Calculated properties

Within r²SCAN, a Ge3 Si3 U2(111) slab [Pmmm] is found to have an E_surf of 1.19 J/m2.

Within r²SCAN, Ge2 Na2 O7 Zr1 [P-1] is found to have a magnetic moment of 0.00 μB per atom.

The (001) surface of Nb5S2 [I4/mmm] was studied in r²SCAN, where its E_surf equals 0.13 J/m2.

ErIrP [Pnma] was studied in GGA-PBEsol, where its formation enthalpy equals -1.22 eV/atom.

Within r2SCAN+rVV10, As2 Se6 Te1 [C2/m] is found to have a ρ_calc of 5.71 g/cm³, an E_hull (compound itself excluded from the hull) of 80 meV per atom, a crystal binding energy relative to isolated atoms of 2.76 eV/atom and a DOS at E_F of 0.43 per eV per atom.

Within r²SCAN, Ta4Co3 [P6/mmm] (no spin) is found to have a formation enthalpy of -0.09 eV/atom.

Within RPBE, an Y2 Zn17(10-11) slab [R-3m] (slab: large) (remark: relaxed again to a volume 8% larger than its try's) is found to have a ΔE_Cl (RPBE) of -1.52 eV.

Fe3 Ga1 Ni4 [I4/mmm] was studied in r²SCAN, where its signed spin polarisation of the current (majority +, minority −) equals 55 %, its ħω_p (minimum over directions) equals 4.70 eV, its plasma frequency maximized over polarization directions equals 4.82 eV, its ρλ product equals 12.3 10⁻¹⁶ Ω m², its (ρλ)_min (best transport axis) equals 12.1 10⁻¹⁶ Ω m² and its ρλ along the worst axis equals 12.4 10⁻¹⁶ Ω m².